[ωB97M-V//ωB97X-D3(BJ)] gas-phase electron-impact dissociative ionization GaI + e⁻ → I⁺ + Ga + 2e⁻ (remark: not checked against measurements): thermodynamic threshold (T = 0 K) = 13.67 eV
[ωB97M-V//ωB97X-D3(BJ)] gas-phase electron-impact dissociative ionization IrBr + e⁻ → Br⁺ + Ir + 2e⁻ (remark: not checked against measurements; includes a large, rough spin-orbit shift): thermodynamic threshold (T = 0 K) = 14.76 eV